Formula	Symmetry	System	Functional	Remark	Result
orthorhombic platinum silicide	Pnma, No. 62	Mg_Si center, substitution level 1/16	r²SCAN+SOC	-	DOS within ~0.4 eV of EF 0.219 states/eV per atom
GaRu₄Y₅	P4/mmm, No. 123	(110) slab, thickness t = 9.6 Å	r²SCAN+SOC	doubtful	DOS within ~0.2 eV of EF 0.772 states/eV per atom
SrWO4	-	(010) film, about 12 Å thick (on the ordered crystal's own axes), with Se for the outermost O	DFT-LDA	-	E_vac − E_VBM 5.8 eV
Mg2TaPt3	P4/mmm	-	OFR2	doubtful: it includes the strain energy of another functional's geometry	heat of formation -0.8 eV atom⁻¹